Simulation summary

We ran r²SCAN on La4Co2PdAuC2 (I4/mmm) and found that its θ_D^el is 262.9 K.
We ran PET-OMat-S (machine-learned potential) on Al₅NP₃As (Imm2, no. 44) and found that its θ_D^el is 522.4 K.
When TiCoAs (Pnma) is calculated with GGA-PBEsol, the θ_D^el is 523.6 K.
We ran PET-OMat-S (machine-learned potential) on Zr₃CN (Imm2, no. 44) and found that its θ_D^el is 537.1 K.
When SrSiAs₂O₈ (C2/m, no. 12) is calculated with GGA-PBEsol, the θ_D^el is 500.4 K.
When TiVN₂ (P4/mmm, no. 123) is calculated with r²SCAN, the θ_D^el is 890.7 K.
When Mg3Zn2 (Immm) is calculated with GGA-PBEsol, the θ_D^el is 343.7 K.
We ran HSE on Zr4Rh4Sb3As (P-43m) and found that its θ_D^el is 359.4 K.
We ran GGA-PBEsol on BaTlAs (P3m1, no. 156) and found that its θ_D^el is 159.2 K.
When ScAg₈Zn₂ (C2/m, no. 12) is calculated with GGA-PBEsol, the θ_D^el is 255.5 K.
When Ni₃Ge₄ (C2/m, no. 12) is calculated with GGA-PBEsol, the θ_D^el is 382.8 K.
We ran vdW-DF-cx on YScAl₂ (P4/mmm, no. 123) and found that its θ_D^el is 380.2 K.
When Ga₂Al₃PAs₄ (Imm2, no. 44) is calculated with PET-MAD-S 1.6 (machine-learned potential), the θ_D^el is 372.7 K.
When Ni₆Co₅Al (Immm, no. 71) is calculated with EAM (force field), the θ_D^el is 409.6 K.
We ran GGA-PBEsol on Sc6ZnSe5 (C2/m) and found that its θ_D^el is 379.1 K.
When Ti2NiPtGe2 (P-4m2) is calculated with GGA-PBEsol, the θ_D^el is 392.2 K.